wurtzite Al₀.₆₇Sc₀.₃₃N(0001) film sandwiched between Ti-terminated TiN(111) electrodes under short-circuit conditions, 8 cation planes thick, ordered alloy with zigzag chains of the rarer cation, rock-salt TiN strained to fit the film, single domain, with Al in place of the metal of the electrode's first plane at its top interface, polarized away from the top interface, at the interface that the polarization points away from by r2SCAN+rVV10 (remark: not checked against measurements; the electrode is strained by up to 5.6%; an interface reacted) → areal density of contacts from the film's Sc to the electrode's Al 10.9 per nm², shortest length of contacts from the film's Sc to the electrode's Al 2.83 Å, mean length of contacts from the film's Sc to the electrode's Al 2.89 Å